DFT results

| compound | symmetry | case | method | remark | result |
|---|---|---|---|---|---|
| Ga-Zn-O in the amorphous phase (Ga:Zn at. ratio 2:1) | - | O atom (neighbours Ga at 1.86 Å (which has 4 O), Zn at 2.01 Å (4 O), Zn at 2.06 Å (4 O), Zn at 2.15 Å (4 O); 2.42 Å from the defect) at an O vacancy (charge +2; the missing O was bonded to 2 Ga and 1 Zn; nearest metals Zn at 1.9 Å, Ga at 2.5 Å, Ga at 2.8 Å, Ga at 2.8 Å and Ga at 3.2 Å) | LAK ΔSCF on r2SCAN geometries | not checked against measurements; a learned potential made the glass; without the cell's charged background, about 0.2 eV higher per unit of positive charge | ΔBE(O 1s) relative to the O mean in the defect-free film 0.48 eV |
| Ti2AlC | P63/mmc | interstitial P, under 1 bar of P2, if no compound forms | PBEsol on rescaled r2SCAN geometries | not checked against measurements; beyond the dilute limit, so only a formal value | log₁₀ solubility of P (P/host atomic ratio) at 100 °C 17.1; log₁₀ solubility of P (P/host atomic ratio) at 400 °C 7.3; log₁₀ solubility of P (P/host atomic ratio) at 800 °C 2.9 |
| amorphous SiO2 with 4.1 OH per nm² | - | band of the Si-O stretch of OH bonded to Si (mixed with the bend of OH bonded to Si; motion of the slab's own bonds; one mode per cell) at the reacting site after the step O-H* + (O)2MoCl3* → (O)3MoCl2* + HCl (earlier: MoCl5 binds at O-H and loses Cl as HCl, then the grafted group loses Cl as HCl to another O-H), 1.5 nm² cell | r2SCAN+rVV10 | not checked against measurements; one small patch, and a learned potential made the glass; the product may have lower forms | integrated IR absorption intensity per cell, polarised along the surface normal 62 km/mol |
| In2O3:Br (Ia-3, [Br] = 9.5×10²⁰ cm⁻³, 2.08% of O sites) | - | periodic array of neutral dopants, at the undoped r2SCAN lattice, no spin-orbit coupling | r²SCAN | not checked against measurements | calculated mean in-gap impurity-band position ⟨E_IB⟩ − E_VBM 0.10 eV; calculated minimum energy E_min of the impurity-derived gap states (vs. VBM) 0.07 eV; calculated highest energy of the in-gap dopant band relative to the VB edge 0.13 eV; degree of filling of the impurity band in the forbidden gap 100 %; Br site-projected character of the impurity band (IB) within the bandgap 10 %; weight of the in-gap impurity band on the neighbors of Br 2 % |
| zinc blende GaP | F-43m, #216 | vacancy–silicon defect pair (V_Ga–Si_Ga), charge -1, spin 1/2, about C1 symmetry, nucleus: P with 4 Ga at 2.36 to 2.40 Å, 3.84 Å from the atom with the most spin | r2SCAN on HSE06 geometries | - | local spin population from Voronoi analysis 0.045 electrons |
| aqueous cleavage of the Si-H bond of SiH-H on an edge of a ten-atom cage cut from silicon and capped with H, as on a (100) face (a cluster model of silicon) by water (helped by NH3) | - | 3 further explicit waters, etchant at 1 mol/L, associative path | PBE0-D3(BJ)/SMD//B3LYP-D4 | this method missed its lab check | ΔG‡ at 25 °C (maximum rise in G from the reactants or any prior minimum) 82.2 kJ/mol; common logarithm of the transition-state theory (TST) rate per bond per second in 1 molar etchant at 25 °C -1.6 |
| an extra Ga atom in amorphous La2Si2O7 | - | mean over cells' lowest sites | PBEsol on r2SCAN geometries | not checked against measurements; a learned potential made the glass | (3+/1+) charge transition level above the VBM 2.51 eV; (1+/0) charge transition level above the VBM 3.56 eV |
| bare Pt(111) surface | - | ordered monolayer of the carboxylic acid C9H18O2 (R-COOH → RCOO* + ½ H2, R = octyl), 5 molecules per nm², 1 per cell | rev-vdW-DF2 | this kind of calculation missed its lab check | molecular layer thickness, taken as the vertical distance from the uncoated surface's top atom to the layer's top atom, H not counted 11.5 angstrom |
| silicon (100) surface in the 2×1 reconstruction with one fluorine atom bonded to each dimer atom | - | C atom (bonded to H, 2 C and Zr; one of 5 alike) of intact adsorbed ZrCp(NMe2)3, coverage 0.85 per nm² | PBEsol ΔSCF on r2SCAN+rVV10 geometries | its lab check passed, but had no case like this; at best metastable, as a reacted form is lower | C 1s binding energy (referenced to the vacuum level of the adsorbate-free surface, calibrated to one measured line) 290.73 eV |
| Ti(CH3)Cl3* → Ti(CH2)Cl3* + H* on Al-terminated Al3Ti(110) with 17.1 H nm⁻² preadsorbed | - | 1.4 nm² cell | harmonic transition-state theory on r2SCAN+rVV10//rev-vdW-DF2 | the same calculation in rev-vdW-DF2 missed its lab check on clean surfaces' barriers; the search may have missed a lower arrangement of the layer; a lower path may have been missed; may be too fast, as any rise to the separated fragments isn't counted | log10(k_1/s⁻¹), forward step, T = 200 °C 0.6; log10(k_1/s⁻¹), forward step, T = 300 °C 2.6; log10(k_1/s⁻¹), forward step, T = 400 °C 4.0 |
| amorphous multicomponent oxide with In, Ga and Zn cations in a mole ratio of 2:3:1 | - | Ga atom (bonded to 4 O; 3.80 Å from the defect) at an O vacancy with one H 3.9 Å away (charge -1; as H on metal; the missing O was bonded to 1 In, 2 Ga and 1 Zn; the metals nearest to the vacant site are Zn at 1.5 Å, Ga at 1.8 Å, Ga at 2.1 Å, Zn at 2.6 Å and In at 3.6 Å) | LAK on r2SCAN geometries | such values missed their lab check; a learned potential made the glass; metals trap two of the electrons, and in HSE06 such forms are almost never as stable as charge +1 | gallium-71 quadrupolar coupling C_Q 17.0 MHz |
| surface reaction H2O_ads → OH_ads + H_ads on Ir(211) with 14.6 × 10¹⁴ cm⁻² of preadsorbed F | - | 1.09 nm² cell | r2SCAN+rVV10//rev-vdW-DF2 | the same calculation in rev-vdW-DF2 missed its lab check on clean surfaces' barriers; the layer rearranges into a lower form than its reference; the layer rearranges into a higher form than its reference, and a lower one may exist; the layer has a lower arrangement that the search missed; the barrier may be too high, as the path starts above the reactants' lowest state | reverse reaction barrier with respect to separately adsorbed products 0.84 eV |
| dissociation of adsorbed Ni(CH2CHCH2)2 into adsorbed Ni(CH2CHCH2)(CH2CHCH) and adsorbed H on Ni-terminated δ-Ni2Si(100), axes ordered b < a < c, at a CH3 precoverage of 6.7 nm⁻² | - | 1.05 nm² cell | harmonic transition-state theory on RPBE//rev-vdW-DF2 | the surface itself rearranges; the layer rearranges into a higher form than its reference, and a lower one may exist; getting through the layer probably has a higher barrier; may be too fast, as any rise to the separated fragments isn't counted | decadic logarithm of the reactive sticking coefficient at 300 °C in the absence of blocking by the layer -26.6 |
| a free-standing (0001) film of 7 cation layers cut from α (corundum, R-3c) Al2O3 | - | indexed on a 4.8 × 4.8 × 13.0 Å cell, 2×2 cell, bare, doped with 1 La for Al per 78 Å² cell, dopants in the second cation layer | r2SCAN+rVV10 | this method missed its lab check | segregation energy E_seg relative to the centre of the film (negative if favourable) -1.540 eV per La |
| AlN(0001) surface with three F atoms per four surface Al atoms | - | surface F atom (bonded to Al; 0.1 Å below the adsorbate-free surface's top heavy atom; F-Al 1.66 Å; one of 3 alike) beside intact adsorbed SiMe3Cl, coverage 1.00 per nm² | PBEsol ΔSCF on r2SCAN+rVV10 geometries | its lab check passed, but had no case like this; the slab has an unscreened polarization field; the slab's own field lowers the top's lines by roughly 0.55 eV against the substrate's; at best metastable, as a reacted form is lower; a bond of the surface opens | F 1s binding energy (referenced to the vacuum level of the adsorbate-free surface, calibrated to one measured line) 690.18 eV |
| hydroxylated wurtzite ZnO(0001), with 5.6 bridging OH per nm² | - | surface O atom (bonded to 2 H and Zn; donating an H bond to I, donating an H bond to O; 0.6 Å above the adsorbate-free surface's top heavy atom) beside reacted SiH2I2 (split into SiH2 (on O) and 2 × I (on Zn)), coverage 0.92 per nm² | r2SCAN ΔSCF on r2SCAN+rVV10 geometries | its lab check passed, but had no case like this; the slab has an unscreened polarization field; the slab's own field lowers the top's lines by roughly 0.2 eV against the substrate's; other products may be lower | O 1s binding energy (referenced to the vacuum level of the adsorbate-free surface, calibrated to one measured line) 536.38 eV; O 1s BE shift from the substrate signal 3.11 eV; O 1s XPS shift due to initial-state effects, measured from the substrate's own peak 1.25 eV |
| gas-phase ligand exchange CuI + Al(N(CH3)2)3 → Cu(N(CH3)2) + Al(N(CH3)2)2I | - | - | ωB97X-D3(BJ) | - | entropy of reaction at 298 K and 1 bar 33.4 J/(mol K); zero-point energy correction to the reaction enthalpy -2.9 kJ/mol |
| HfZrO4 | Pc | Al on Zr's site next to La on Hf's site, polar orthorhombic phase, Hf and Zr in alternate (001) planes, charge -1, spin 1/2, about C1 symmetry, nucleus: Hf with 7 O at 2.05 to 2.20 Å, 3.27 Å from the atom with the most spin | PBEsol on HSE06 geometries | this charge is never the stable one | local spin population from Voronoi analysis -0.003 electrons |
| InGaZnO4 (amorphous, low density, 5.24 g/cm³) | - | Zn atom (bonded to 4 O; 2.16 Å from the defect) at an O vacancy with one H 4.2 Å away (charge -1; as H on metal; the missing O was bonded to 2 In and 1 Zn; the metals nearest to the vacant site are In at 1.6 Å, In at 1.8 Å, Zn at 2.2 Å, Zn at 2.6 Å and In at 3.4 Å) | r²SCAN | not checked against measurements; a learned potential made the glass; metals trap two of the electrons, and in HSE06 such forms are almost never as stable as charge +1; without the cell's charged background, about 0.2 eV higher per unit of positive charge; with the core hole its sign may differ | Zn 1s XPS binding energy shift (initial-state approximation) referenced to the mean of all Zn sites in the defect-free film -0.39 eV; initial-state Zn 1s core-level binding energy shift relative to the same atom in the defect-free structure -0.48 eV |
| TiN(100) (clean surface) | - | Cl atom (in Cl3Si; bonded to Si, and to Ti of the surface; one of 2 alike) of the adsorbed product of the step SiCl3* → SiCl2* + Cl* (earlier: Si2Cl6 dissociates at its bond to SiCl3; SiCl3 = trichlorosilyl), coverage 0.86 per nm² | RPBE ΔSCF on r2SCAN+rVV10 geometries | its lab check passed, but had no case like this; the program warned about the relaxation's electronic state; the product may have lower forms | Cl 2p3/2 core-level binding energy (CLBE, Fermi-level reference, aligned to one measured peak) 199.69 eV |
| wurtzite-type GaN with calcium substituted on 8.33% and zirconium on 8.33% of the cation sites | - | (0001) film at -2% biaxial strain, one quasi-random Ga40Ca4Zr4N48 cell, uniform polarization reversal through the layered hexagonal structure | GGA-PBEsol | not checked against measurements | barrier height for polarization switching 502.0 meV per formula unit; energy difference between the reversed and initial states at fixed dopant positions 13.3 meV per formula unit; spontaneous polarisation along c, taken as half the switched charge 131.9 μC cm⁻² |
| wurtzite GaN | P63mc | B on Ga's site next to B on Ga's site, charge +1, C1 symmetry, local vibrational mode: the 2nd highest of 13 found about its light atoms | RPBE at r2SCAN's lattice | further local modes may be missing | ω_harm 946 1/cm |
| Ga-Zn-O in the amorphous phase (Ga:Zn at. ratio 1:1) | - | O atom (bonded to 2 Ga and 1 Zn at 1.85 to 1.95 Å) (the lower in coupling of 2 such), defect-free, quenched sample 8 | LAK on r2SCAN geometries | such values missed their lab check; a learned potential made the glass | ¹⁷O quadrupole coupling C_Q (eQV_zz/h) 4.54 MHz |
| gas-phase ion-pair formation e⁻ + MgCp(iPr) → Mg(iPr)⁺ + Cp⁻ + e⁻ | - | - | r2SCAN-D4//ωB97X-D3(BJ) | not checked against measurements | minimum energy thermochemically required for the reaction at 0 K 8.11 eV |